| formula | symmetry | system | method | remark | result |
|---|---|---|---|---|---|
| bilayer of a-ZrO2 on top of a-SiO2 | - | Zr atom (bonded to 5 O at 1.94 to 2.24 Å and 1 Si at 2.88 Å; 2.0 Å from the defect's centre; 1.3 Å into the amorphous ZrO2 from the interface) at an O vacancy (charge 0; 0.3 Å into the amorphous ZrO2 from the interface) in a stack | r²SCAN ΔSCF on HSE06 geometries | atoms' shifts narrowly missed their lab check; one small model of the interface | Zr 3d BE shift vs. the same atom without the defect -0.30 eV |
| cubic yttrium oxide | Ia-3 | Zr(Y)-Ca(Y), charge 0, on the Y site with 6 O at 2.28 Å and the Y site with 6 O at 2.25 to 2.33 Å, atom: Zr with 6 O at 2.06 to 2.23 Å, part of the defect | PBEsol ΔSCF on r²SCAN geometries | such values missed their lab check, which had only other elements | Zr 3d XPS chemical shift vs. Zr on the Y site (q = +1) -0.35 eV |
| bilayer of a-ZrO2 on top of a-Al2O3 | - | Zr atom (bonded to 5 O at 2.01 to 2.19 Å and 1 Al at 3.15 Å; 2.1 Å from the defect's centre; 1.0 Å into the amorphous ZrO2 from the interface) at an O vacancy (charge 0; 0.1 Å into the amorphous Al2O3 from the interface) in a stack | PBEsol ΔSCF on HSE06 geometries | atoms' shifts narrowly missed their lab check; one small model of the interface | Zr 3d BE shift vs. the same atom without the defect -0.51 eV; Zr 3d ΔBE, initial-state part (with defect minus without, same atom) -0.10 eV; final-state component of the Zr 3d CLS vs. the same atom in the defect-free cell -0.41 eV |
| baddeleyite-type hafnium oxide | - | Cu(i)-Zr(Hf), charge -1, atom: Zr with 7 O at 2.12 to 2.30 Å and 1 Cu at 2.58 Å, part of the defect | r²SCAN ΔSCF | such values missed their lab check, which had only other elements | Zr 3d XPS chemical shift vs. Zr on the Hf site (q = 0) -1.49 eV; Zr 3d BE shift due to initial-state effects, relative to the Zr-on-Hf defect at q = 0 -0.81 eV; core-hole screening contribution to the Zr 3d binding-energy shift with respect to substitutional Zr_Hf with charge 0 -0.68 eV |
| monoclinic zirconia | - | Va(O)-Cl(O), charge +1, on the O site with 3 Zr at 2.05 to 2.16 Å, atom: Zr with 5 O at 2.06 to 2.24 Å and 1 Cl at 2.53 Å, 2.1 Å from the defect | HSE06 ΔSCF on r²SCAN geometries | such values missed their lab check, which had only other elements | Zr 3d core-level binding energy shift from the defect-free crystal -0.79 eV |
| (100)-oriented orthorhombic Hf0.5Zr0.5O2 on amorphous SiO2 | - | Zr atom (bonded to 6 O at 2.05 to 2.26 Å and 1 Si at 2.83 Å; 4.0 Å from the defect's centre; 1.4 Å into the orthorhombic Hf0.5Zr0.5O2 from the interface) at an O vacancy with added H (charge -1; 0.3 Å into the amorphous SiO2 from the interface) in a stack | HSE06 ΔSCF | atoms' shifts narrowly missed their lab check; one small model of the interface; the alloy is an ordered stand-in; atoms move off their sites | Zr 3d binding-energy shift relative to the defect-free orthorhombic Hf0.5Zr0.5O2 mean line -0.46 eV |
| alpha-alumina | - | Zr(Al)-Y(Al), charge +1, atom: Zr with 6 O at 2.00 to 2.12 Å, part of the defect | r²SCAN ΔSCF | such values missed their lab check, which had only other elements | Zr 3d XPS chemical shift vs. Zr on the Al site (q = +1) -0.19 eV; Zr 3d BE shift due to initial-state effects, relative to the Zr-on-Al defect at q = +1 -0.20 eV; core-hole screening contribution to the Zr 3d binding-energy shift with respect to substitutional Zr_Al with charge +1 0.01 eV |
| hexagonal lanthanum oxide | - | Va(O)-Zr(La), charge +3, on the O site with 4 La at 2.37 to 2.45 Å, atom: Zr with 6 O at 2.14 to 2.18 Å, part of the defect | r²SCAN ΔSCF | such values missed their lab check, which had only other elements | Zr 3d XPS chemical shift vs. Zr on the La site (q = +1) 0.04 eV; Zr 3d BE shift due to initial-state effects, relative to the Zr-on-La defect at q = +1 -0.05 eV; core-hole screening contribution to the Zr 3d binding-energy shift with respect to substitutional Zr_La with charge +1 0.09 eV |
| orthorhombic Hf0.5Zr0.5O2 between TiN(111) electrodes | - | Zr atom (bonded to 4 O at 2.08 to 2.23 Å, 1 H at 2.17 Å and 1 Ti at 3.06 Å; bonded to the added H; 2.8 Å into the orthorhombic Hf0.5Zr0.5O2 from the electrode's outer plane that the polarization points towards) at interstitial H (1.8 Å into the orthorhombic Hf0.5Zr0.5O2 from the electrode's outer plane that the polarization points towards) in a stack | LAK ΔSCF on r²SCAN geometries | atoms' shifts narrowly missed their lab check; one small model of the interface; the stack's own moments are left out; without the defect, a final state screened by an electron from the metal, up to 1 eV under the poorly screened one; a final state screened by an electron from the metal, up to 1 eV under the poorly screened one | Zr 3d BE shift vs. the same atom without the defect 0.08 eV |
| AlN (aluminum nitride) | - | Zr(Al)-Ti(Al), charge -2, atom: Zr with 5 N at 2.09 to 2.62 Å and 1 Ti at 2.60 Å, part of the defect | r²SCAN ΔSCF | such values missed their lab check, which had only other elements | Zr 3d XPS chemical shift vs. Zr on the Al site (q = +1) -4.80 eV; Zr 3d BE shift due to initial-state effects, relative to the Zr-on-Al defect at q = +1 -3.99 eV; core-hole screening contribution to the Zr 3d binding-energy shift with respect to substitutional Zr_Al with charge +1 -0.81 eV |
| m-ZrO2(010) with TiN(001) top and bottom electrodes and 5.5 additional O atoms per nm² | - | Zr atom (bonded to 6 O at 2.07 to 2.33 Å and 1 N at 2.35 Å; bonded to the added N; 3.0 Å into the monoclinic ZrO2(010) from the electrode's outer plane) at N on O's site (0.7 Å outside the electrode's outer plane) in a stack | r²SCAN ΔSCF | atoms' shifts narrowly missed their lab check; one small model of the interface; includes a wider rearrangement of the stack; atoms move off their sites; without the defect, a final state screened by an electron from the metal, up to 1 eV under the poorly screened one; a final state screened by an electron from the metal, up to 1 eV under the poorly screened one | Zr 3d BE shift vs. the same atom without the defect 0.10 eV |